{"formula": "S1 Se2 Te1 Zn4", "sg": "Ama2", "xc": "PET-OMat-S (machine-learned potential)", "atomic volume [Å³/atom]": 24}
{"formula": "boron nitride", "case": "freestanding sheet, +1% biaxial strain in its plane", "xc": "non-SCC DFTB+LJ (tight binding)", "remark": "without LO-TO splitting", "highest optical phonon frequency at Γ [cm^-1]": 1336}